DFT results

r²SCAN predicts that an O atom (neighbours Ga at 1.85 Å (which has 4 O), In at 2.02 Å (5 O), In at 2.13 Å (5 O)) in amorphous InGaZnO4 (cooled at 3 K/ps) (defect-free, quenched sample 8) (remark: not checked against measurements; a learned potential made the glass) has an initial-state O 1s core-level binding energy shift relative to the O average in the defect-free film of 0.30 eV.